Computed values

Within TASK on r2SCAN+rVV10 geometries, the Ru/o-ZrO$_{2}$/Ru stack in short circuit ((111)-oriented Pca2_1 film, (0001)-oriented metal) (6 cation planes thick, hcp Ru strained to fit the film, abrupt single-domain model, polarization counted from cubic fluorite, with 1 O added for each outermost cation at its top interface, at the bottom electrode) (remark: the same calculation in r2SCAN+rVV10 missed its lab check; includes any change in the interface's bonding) is found to have a Δφ$_{Bn}$ on switching P from pointing toward the electrode to pointing away from it of -0.32 eV.

Within LDA on r2SCAN+rVV10 geometries, a shorted capacitor of polar (Pca21) Hf0.5Zr0.5O2 (111) between Ir(111) electrodes (6 cation planes thick, ordered alloy, fcc Ir strained to fit the film, abrupt single-domain model, polarization counted from cubic fluorite, with 1/2 O removed and 1/2 N added for each outermost cation at its top interface, at the bottom electrode) (remark: the same calculation in r2SCAN+rVV10 missed its lab check; includes any change in the interface's bonding) is found to have a Δφ$_{Bn}$ on switching P from pointing toward the electrode to pointing away from it of -0.17 eV.

Within PBEsol on r2SCAN+rVV10 geometries, a short-circuited TiN(111)/Hf$_{0.5}$Zr$_{0.5}$O$_{2}$(001)/TiN(111) capacitor with a polar Pca2_1 film and Ti-terminated electrodes (8 cation planes thick, ordered alloy, rock-salt TiN strained to fit the film, abrupt single-domain model, polarization counted from cubic fluorite, with 1/2 O removed and 1/2 N added for each outermost cation at its top interface, at the bottom electrode) (remark: the same calculation in r2SCAN+rVV10 missed its lab check; includes any change in the interface's bonding) is found to have a Δφ$_{Bn}$ on switching P from pointing toward the electrode to pointing away from it of 0.51 eV.

Within TASK on r2SCAN+rVV10 geometries, a wurtzite Al$_{0.67}$Sc$_{0.33}$N(0001) capacitor with short-circuited W(110) electrodes (8 cation planes thick, ordered alloy with zigzag chains of the rarer cation, bcc W strained to fit the film, abrupt single-domain model, with 2/3 N added for each outermost cation at its top interface, at the top electrode) (remark: the same calculation in r2SCAN+rVV10 missed its lab check; an electrode reconstructed; includes any change in the interface's bonding) is found to have a Δφ$_{Bn}$ on switching P from pointing toward the electrode to pointing away from it of -0.08 eV.

a shorted capacitor of tetragonal (P4mm) PbZr0.5Ti0.5O3 (001) between O-ended IrO2(101) electrodes (11 cation planes thick, ending in (Zr,Ti)O2, ordered alloy, rutile IrO2 strained to fit the film, abrupt single-domain model) was studied in RPBE on r2SCAN+rVV10 geometries (remark: the same calculation in r2SCAN+rVV10 missed its lab check; the electrode is strained by up to 5.9%; an electrode reconstructed; includes any change in the interface's bonding), where its Δφ$_{Bn}$ on switching P from pointing toward the electrode to pointing away from it equals 1.08 eV.

Within TASK on r2SCAN+rVV10 geometries, the W/o-HfO$_{2}$/W stack in short circuit ((001)-oriented Pca2_1 film, (110)-oriented metal) (8-cation-layer film, bcc-W strained to the film lattice, abrupt monodomain model, polarization referenced to the cubic fluorite phase) (remark: the same calculation in r2SCAN+rVV10 missed its lab check; includes any change in the interface's bonding) is found to have a Δφ$_{Bn}$ on switching P from pointing toward the electrode to pointing away from it of -0.51 eV.

a wurtzite Al$_{0.67}$Sc$_{0.33}$N(0001) capacitor with short-circuited Mo(110) electrodes (8 cation planes thick, ordered alloy with zigzag chains of the rarer cation, bcc Mo strained to fit the film, abrupt single-domain model, with W in place of the metal of the electrode's first plane at its top interface, at the bottom electrode) was studied in RPBE on r2SCAN+rVV10 geometries (remark: the same calculation in r2SCAN+rVV10 missed its lab check; includes any change in the interface's bonding), where its Δφ$_{Bn}$ on switching P from pointing toward the electrode to pointing away from it equals -0.33 eV.

Within LDA on r2SCAN+rVV10 geometries, a shorted capacitor of polar (Pca21) Hf0.5Zr0.5O2 (001) between O-ended RuO2(100) electrodes (10 cation planes thick, ordered alloy, rutile RuO2 strained to fit the film, abrupt single-domain model, polarization counted from cubic fluorite) (remark: the same calculation in r2SCAN+rVV10 missed its lab check; sensitive to spin; includes any change in the interface's bonding) is found to have a Δφ$_{Bn}$ on switching P from pointing toward the electrode to pointing away from it of 1.48 eV.

the SrRuO$_{3}$(001)/wz-GaN(0001)/SrRuO$_{3}$(001) heterostructure in short circuit with RuO$_{2}$ electrode termination at both interfaces (film of 8 cation planes, electrodes of cubic perovskite SrRuO$_{3}$ strained to match it, single polarization domain) was studied in spin-polarized r2SCAN+rVV10 on geometries relaxed without spin (remark: the same calculation in r2SCAN+rVV10 missed its lab check; an electrode reconstructed; an interface reacted; includes any change in the interface's bonding), where its Δφ$_{Bn}$ on switching P from pointing toward the electrode to pointing away from it equals 1.25 eV.

Within LDA on r2SCAN+rVV10 geometries, a short-circuited Ru(0001)/wurtzite AlN(0001)/Ru(0001) capacitor (8 cation planes thick, hcp Ru strained to fit the film, abrupt single-domain model, with 1 N added for each outermost cation at its top interface, at the top electrode) (remark: the same calculation in r2SCAN+rVV10 missed its lab check; includes any change in the interface's bonding) is found to have a Δφ$_{Bn}$ on switching P from pointing toward the electrode to pointing away from it of 0.05 eV.

a shorted capacitor of polar (Pca21) HfO2 (111) between Cr(111) electrodes (6 cation planes thick, bcc Cr strained to fit the film, abrupt single-domain model, polarization counted from cubic fluorite) was studied in spin-polarized r2SCAN+rVV10 on geometries relaxed without spin (remark: the same calculation in r2SCAN+rVV10 missed its lab check; the electrode is strained by up to 5.6%; sensitive to spin; includes any change in the interface's bonding), where its Δφ$_{Bn}$ on switching P from pointing toward the electrode to pointing away from it equals -0.58 eV.

the Ru/o-HfO$_{2}$/Ru stack in short circuit ((111)-oriented Pca2_1 film, (0001)-oriented metal) (6 cation planes thick, hcp Ru strained to fit the film, abrupt single-domain model, polarization counted from cubic fluorite, with 1/2 O added for each outermost cation at its top interface, at the bottom electrode) was studied in RPBE on r2SCAN+rVV10 geometries (remark: the same calculation in r2SCAN+rVV10 missed its lab check; includes any change in the interface's bonding), where its Δφ$_{Bn}$ on switching P from pointing toward the electrode to pointing away from it equals -0.11 eV.

Within PBEsol on r2SCAN+rVV10 geometries, a shorted capacitor of polar (Pca21) HfO2 (001) between Ti-ended TiN(111) electrodes (8 cation planes thick, rock-salt TiN strained to fit the film, abrupt single-domain model, polarization counted from cubic fluorite, with 1/2 O removed and 1/2 N added for each outermost cation at its top interface, at the top electrode) (remark: the same calculation in r2SCAN+rVV10 missed its lab check; a band edge is near the Fermi level in r2SCAN+rVV10, so carriers may spill into the film; electrons in the film probably pin an interface's barrier; includes any change in the interface's bonding) is found to have a Δφ$_{Bn}$ on switching P from pointing toward the electrode to pointing away from it of 1.08 eV.

Within RPBE on r2SCAN+rVV10 geometries, the W/o-Hf$_{0.5}$Zr$_{0.5}$O$_{2}$/W stack in short circuit ((001)-oriented Pca2_1 film, (110)-oriented metal) (8 cation planes thick, ordered alloy, bcc W strained to fit the film, abrupt single-domain model, polarization counted from cubic fluorite, with Mo in place of all the outermost cations and 1 O added for each outermost cation at its top interface, at the top electrode) (remark: the same calculation in r2SCAN+rVV10 missed its lab check; sensitive to spin; includes any change in the interface's bonding) is found to have a Δφ$_{Bn}$ on switching P from pointing toward the electrode to pointing away from it of 0.00 eV.

a slab of Pca2_1 Hf$_{0.5}$Zr$_{0.5}$O$_{2}$(001) in contact on both sides with the Si face of short-circuited CoSi$_{2}$(001) electrodes (8 cation planes thick, ordered alloy, fluorite-type CoSi2 strained to fit the film, abrupt single-domain model, polarization counted from cubic fluorite, with 1/2 N added for each outermost cation at its top interface, at the top electrode) was studied in RPBE on r2SCAN+rVV10 geometries (remark: the same calculation in r2SCAN+rVV10 missed its lab check; the electrode is strained by up to 5.1%; includes any change in the interface's bonding), where its Δφ$_{Bn}$ on switching P from pointing toward the electrode to pointing away from it equals 0.19 eV.

Within RPBE on r2SCAN+rVV10 geometries, a shorted capacitor of wurtzite Al0.67Sc0.33N (0001) between Ru(0001) electrodes (8 cation planes thick, ordered alloy with zigzag chains of the rarer cation, hcp Ru strained to fit the film, abrupt single-domain model, with 1 N added for each outermost cation at its top interface, at the top electrode) (remark: the same calculation in r2SCAN+rVV10 missed its lab check; includes any change in the interface's bonding) is found to have a Δφ$_{Bn}$ on switching P from pointing toward the electrode to pointing away from it of 0.46 eV.

an MFM capacitor of tetragonal (P4mm) PbZr$_{0.5}$Ti$_{0.5}$O$_{3}$ (001) with its Rh-terminated RhAl(001) top and bottom electrodes shorted (16 cation planes thick, ending in (Zr,Ti)O2 below and PbO above, ordered alloy, CsCl-type RhAl strained to fit the film, abrupt single-domain model, at the bottom electrode) was studied in PBEsol on r2SCAN+rVV10 geometries (remark: the same calculation in r2SCAN+rVV10 missed its lab check; the electrode is strained by up to 5.2%; a band edge is near the Fermi level in r2SCAN+rVV10, so carriers may spill into the film; includes any change in the interface's bonding), where its Δφ$_{Bn}$ on switching P from pointing toward the electrode to pointing away from it equals 1.40 eV.

Within RPBE on r2SCAN+rVV10 geometries, ferroelectric orthorhombic (Pca2_1) Hf$_{0.5}$Zr$_{0.5}$O$_{2}$(111) sandwiched between short-circuited Pt(111) electrodes (6 cation planes thick, ordered alloy, fcc Pt strained to fit the film, abrupt single-domain model, polarization counted from cubic fluorite, with Nb in place of all the outermost cations and 1/2 O added for each outermost cation at its top interface, at the bottom electrode) (remark: the same calculation in r2SCAN+rVV10 missed its lab check; an electrode reconstructed; rough, as the potential in the film isn't linear; includes any change in the interface's bonding) is found to have a Δφ$_{Bn}$ on switching P from pointing toward the electrode to pointing away from it of 0.06 eV.

a short-circuited Ti(0001)/wurtzite Al$_{0.86}$B$_{0.14}$N(0001)/Ti(0001) capacitor (t = 8 cation layers, cation-ordered alloy (minority species in zigzag chains), Ti (hcp) strained to lattice-match the film, monodomain state) was studied in RPBE on r2SCAN+rVV10 geometries (remark: the same calculation in r2SCAN+rVV10 missed its lab check; an electrode reconstructed; an interface reacted; includes any change in the interface's bonding), where its Δφ$_{Bn}$ on switching P from pointing toward the electrode to pointing away from it equals -0.01 eV.